First-principles data

Formula & System & Functional & Remark & Result \\
\hline
a regular Ga-O bond near the interface of amorphous Al2O3 on amorphous InGa3Zn2O8 & 0.9 Å into the amorphous InGa3Zn2O8 from interface 2, total charge 0, reaction: Ga-O + H2 → Ga-H + H-O & RPBE & one path at one site in one model; not checked against measurements & energy of the initial state relative to the neutral site alone and H2 in the gas 1.06 eV; energy of the transition state relative to the neutral site alone and H2 in the gas 1.95 eV; energy of the final state relative to the neutral site alone and H2 in the gas 1.67 eV \\
oxygen vacancy (V_O) close to the interface between amorphous Al2O3 and amorphous SiO2 & 6.1 Å into the amorphous SiO2 from interface 1, total charge 0, reaction: among the atoms of Si-Si + H2, a step that breaks H-H and forms Si-H and Si-H & RPBE & one path at one site in one model; may include a change elsewhere in the stack; not checked against measurements & energy of the initial state relative to the neutral site alone and H2 in the gas 0.14 eV; energy of the final state relative to the neutral site alone and H2 in the gas -2.40 eV \\
V_O near the a-Al2O3/bixbyite-In2O3(001) interface & 0.0 Å into the bixbyite In2O3 from interface 1, total charge 0, reaction: the O vacancy + H2 → 2 H on its cations & RPBE & one path at one site in one model; not checked against measurements & energy of the initial state relative to the neutral site alone and H2 in the gas 0.65 eV; energy of the transition state relative to the neutral site alone and H2 in the gas 1.56 eV; energy of the final state relative to the neutral site alone and H2 in the gas 0.79 eV \\
regular Ga-O bonding site near the all-amorphous interface of HfO2 on InGaZnO4 & 1.4 Å into the amorphous InGaZnO4 from interface 1, total charge 0, reaction: among the atoms of Ga-O + H2, a step that breaks Ga-H, Ga-H and O-H and forms Ga-H, Ga-H and O-H & RPBE & one path at one site in one model; not checked against measurements & energy of the initial state relative to the neutral site alone and H2 in the gas 1.65 eV; energy of the final state relative to the neutral site alone and H2 in the gas 1.22 eV \\
missing oxygen atom near the interface of o-Hf0.5Zr0.5O2(100) on a-SiO2 & 5.0 Å into the amorphous SiO2 from interface 1, total charge 0, reaction: Si-Si + H2 → Si-H + H-Si & RPBE & one path at one site in one model; may include a change elsewhere in the stack; not checked against measurements & energy of the initial state relative to the neutral site alone and H2 in the gas 0.17 eV; energy of the transition state relative to the neutral site alone and H2 in the gas 2.28 eV; energy of the final state relative to the neutral site alone and H2 in the gas -0.50 eV \\
an O vacancy near the interface of SiO2 on Si0.75Ge0.25(001) strained to Si & 0.9 Å into the Si0.75Ge0.25 from interface 1, total charge 0, reaction: Si-Si + H2 → Si-H + H-Si & RPBE & one path at one site in one model; the reactants have a lower arrangement; not checked against measurements & energy of the initial state relative to the neutral site alone and H2 in the gas 0.48 eV \\
oxygen vacancy (V_O) close to the interface between amorphous HfO2 and amorphous In2O3 & 0.6 Å into the amorphous In2O3 from interface 1, total charge 0, reaction: the O vacancy + H2 → 2 H on its cations & DFT-HSE06 & one path at one site in one model; not checked against measurements & energy of the initial state relative to the neutral site alone and H2 in the gas 0.68 eV; energy of the transition state relative to the neutral site alone and H2 in the gas 1.87 eV; energy of the final state relative to the neutral site alone and H2 in the gas 0.76 eV \\
oxygen vacancy (V_O) close to the interface between amorphous ZrO2 and amorphous Al2O3 & 0.1 Å into the amorphous Al2O3 from interface 1, total charge 0, reaction: the O vacancy + H2 → 2 H on its cations & r2SCAN+rVV10 & one path at one site in one model; the start was held apart, and is no minimum; the H2 is bound to the site; not checked against measurements & energy of the initial state relative to the neutral site alone and H2 in the gas 0.60 eV \\
near-interface oxygen vacancy in a-SiO2/a-InGaZnO4, structural model 2 & 1.8 Å into the amorphous SiO2 from interface 2, total charge 0, reaction: the O vacancy + H2 → 2 H on its cations & DFT-r2SCAN & one path at one site in one model; not checked against measurements & energy of the initial state relative to the neutral site alone and H2 in the gas 0.00 eV; energy of the transition state relative to the neutral site alone and H2 in the gas 1.70 eV; energy of the final state relative to the neutral site alone and H2 in the gas -0.24 eV \\
S vacancy near the interface of amorphous Al2O3 on one-layer MoS2 & 1.5 Å into the monolayer MoS2 from interface 1, total charge 0, reaction: the S vacancy + H2 → 2 H on its cations & HISS & one path at one site in one model; not checked against measurements & energy of the initial state relative to the neutral site alone and H2 in the gas 0.16 eV; energy of the final state relative to the neutral site alone and H2 in the gas -0.36 eV \\
regular Hf-O bonding site near the all-amorphous interface of HfO2 on InGa3Zn2O8 & 3.0 Å into the amorphous HfO2 from interface 1, total charge 0, reaction: Hf-O + H2 → Hf-H + H-O & HISS & one path at one site in one model; the reactants have a lower arrangement; not checked against measurements & energy of the initial state relative to the neutral site alone and H2 in the gas 1.27 eV \\
an O vacancy near the interface of SiO2 on relaxed Si0.25Ge0.75(001) & 0.1 Å into the Si0.25Ge0.75 from interface 1, total charge 0, reaction: Si-Si + H2 → Si-H + H-Si & HISS & one path at one site in one model; the reactants have a lower arrangement; not checked against measurements & energy of the initial state relative to the neutral site alone and H2 in the gas 0.71 eV \\
oxygen vacancy (V_O) close to the interface between amorphous ZrO2 and amorphous SiO2 & 0.3 Å into the amorphous ZrO2 from interface 1, total charge 0, reaction: the O vacancy + H2 → 2 H on its cations & DFT-r2SCAN & one path at one site in one model; the H2 is bound to the site; may include a change elsewhere in the stack; the reactants have a lower arrangement; not checked against measurements & energy of the initial state relative to the neutral site alone and H2 in the gas 0.46 eV \\
O vacancy near the interface of HfO2/SiO2 on the Si(110) substrate & 1.9 Å into the amorphous SiO2 from interface 1, the upper (110) face of Si against SiO2, total charge 0, reaction: Si-Si + H2 → Si-H + H-Si & DFT-HSE06 & one path at one site in one model; not checked against measurements & energy of the initial state relative to the neutral site alone and H2 in the gas 0.49 eV; energy of the transition state relative to the neutral site alone and H2 in the gas 2.30 eV; energy of the final state relative to the neutral site alone and H2 in the gas 0.00 eV \\
S vacancy near the interface of amorphous HfO2 on one-layer MoS2 & 1.5 Å into the monolayer MoS2 from interface 1, total charge 0, reaction: the S vacancy + H2 → 2 H on its cations & RPBE & one path at one site in one model; not checked against measurements & energy of the initial state relative to the neutral site alone and H2 in the gas 0.60 eV; energy of the transition state relative to the neutral site alone and H2 in the gas 0.99 eV; energy of the final state relative to the neutral site alone and H2 in the gas 0.20 eV \\
regular Si-O bonding site near the all-amorphous interface of La2O3 on SiO2 & 2.7 Å into the amorphous SiO2 from interface 1, total charge 0, reaction: Si-O + H2 → Si-H + H-O & HISS & one path at one site in one model; may include a change elsewhere in the stack; not checked against measurements & energy of the initial state relative to the neutral site alone and H2 in the gas 0.51 eV; energy of the transition state relative to the neutral site alone and H2 in the gas 2.50 eV; energy of the final state relative to the neutral site alone and H2 in the gas 0.51 eV \\